{"compound": "α-AlF3(01-12) with one added AlF3 unit", "system": "reaction Al* + F* + NH3(g) → Al(NH2)* + HF(g) at the added Al atom (originally bonded to 5 F), 1.92 nm² cell", "method": "RPBE//r²SCAN+rVV10", "remark": "not checked against measurements", "reaction energy of the ligand's uptake [eV]": 0.41}
{"compound": "Fe(110) (one adatom)", "system": "reaction Fe(CH3COO)* + CH3COOH(g) → Fe(CH3COO)2* + 0.5 H2(g) at the added Fe atom (originally bonded to 4 Fe), surface unit cell of 1.44 nm²", "method": "RPBE//r²SCAN+rVV10", "remark": "not checked against measurements; a state may be metastable", "reaction energy of the ligand's uptake [eV]": -0.79}
{"compound": "bare NiO(100)", "system": "reaction NiCl2* + PMe3(g) → NiCl2(PMe3)* at a top Ni atom (originally bonded to 5 O), 1.38 nm² cell", "method": "r²SCAN+rVV10", "remark": "not checked against measurements", "reaction energy of the ligand's uptake [eV]": -1.70}
{"compound": "beta-ZrF₄ (1̄11)", "system": "reaction Zr(Me2amd)* + F* + H(Me2amd)(g) → Zr(Me2amd)2* + HF(g) (Me2amd = N,N'-dimethylacetamidinate) at a top Zr atom (originally bonded to 6 F), surface unit cell of 1.80 nm²", "method": "HSE06-D3(BJ)//r²SCAN+rVV10", "remark": "not checked against measurements", "reaction energy of the ligand's uptake [eV]": 0.95}
{"compound": "GaF3(01-12) at its fivefold site", "system": "reaction Ga(dmae)2* + F* + Hdmae(g) → Ga(dmae)3* + HF(g) (dmae = 2-dimethylaminoethoxide) at a top Ga atom (originally bonded to 5 F), 2.01 nm² cell", "method": "RPBE//r²SCAN+rVV10", "remark": "not checked against measurements; a state may be metastable", "reaction energy of the ligand's uptake [eV]": 0.67}
{"compound": "amorphous HfOF2", "system": "reaction Hf* + TMEDA(g) → Hf(TMEDA)* (TMEDA = tetramethylethylenediamine) at a top Hf atom (originally bonded to 6 F), 1.39 nm² cell", "method": "RPBE//r²SCAN+rVV10", "remark": "not checked against measurements; one site of one small amorphous model", "reaction energy of the ligand's uptake [eV]": -0.33}
{"compound": "fluorinated m-HfO₂(1̄11), F areal density 18.3 × 10¹⁴ cm⁻²", "system": "reaction Hf(HCOO)2* + F* + HCOOH(g) → Hf(HCOO)3* + HF(g) at a top Hf atom (originally bonded to 6 F; already out on the surface, 6.3 Å from its lattice site), 1.31 nm² cell of a rebuilt version of the surface", "method": "RPBE//r²SCAN+rVV10", "remark": "not checked against measurements; includes a rearrangement of the surface; the surface has many rebuilt forms, and lower ones may exist; the surface is metastable, as it has a lower form", "reaction energy of the ligand's uptake [eV]": 0.64}
{"compound": "YF3(010)", "system": "reaction Y(HCOO)* + F* + HCOOH(g) → Y(HCOO)2* + HF(g) at a top Y atom (originally bonded to 8 F), 1.66 nm² cell", "method": "ωB97M-V//r²SCAN+rVV10", "remark": "not checked against measurements", "reaction energy of the ligand's uptake [eV]": -0.29}